First-principles data

| Formula | Case | Functional | Remark | Result |
|---|---|---|---|---|
| elementary step N₂H₄* → NH₂NH* + H* on Cl-covered Mo(110) with 8.9 preadsorbed Cl atoms per nm² | lateral cell area: 1.12 nm² | RPBE//rev-vdW-DF2 | the layer rearranges into a higher form than its reference, and a lower one may exist; the barrier may be too high, as the path starts above the reactants' lowest state | reverse activation barrier from the separately adsorbed products 1.43 eV |
| reaction C6H6* → cyclo[CCHCHCHCHCH]* + H* on Si-terminated C54-TiSi2(111) precovered with 18.4 Si per nm² | lateral cell area: 1.36 nm² | RPBE//rev-vdW-DF2 | the surface itself rearranges; the layer rearranges into a lower form than its reference; an adsorbed state may be short-lived; the layer is metastable; only an estimate, as no saddle converged | reverse activation barrier from the separately adsorbed products 1.64 eV |
| elementary step Si₂H₆* → SiH₃SiH₂* + H* on O-covered Ru(0001) with 11.8 preadsorbed O atoms per nm² | lateral cell area: 1.02 nm² | rev-vdW-DF2 | this method missed its lab check on clean surfaces' barriers | reverse activation barrier from the separately adsorbed products 0.74 eV |
| surface reaction *HF → *F + *H on the Ir(111) surface already carrying 13.6 fluorine atoms per nm² | lateral cell area: 1.03 nm² | RPBE//rev-vdW-DF2 | only an estimate, as no saddle converged; a reactant or product has no intact minimum | reverse activation barrier from the separately adsorbed products 1.08 eV; energy of the transition state relative to the gas-phase reactant 1.62 eV; energy of the transition state less that on the clean surface, both relative to the gas 0.88 eV |
| reaction SiH2Cl2* → SiHCl2* + H* on Si-terminated CoSi2(111) precovered with 6.3 CH2CHCH2 per nm² | lateral cell area: 1.12 nm² | rev-vdW-DF2 | this method missed its lab check on clean surfaces' barriers; the surface itself rearranges; an adsorbed state may be short-lived; the search may have missed a lower arrangement of the layer; the barrier may be too low, as DFT didn't follow the whole path; a lower path may have been missed | reverse activation barrier from the separately adsorbed products 0.69 eV |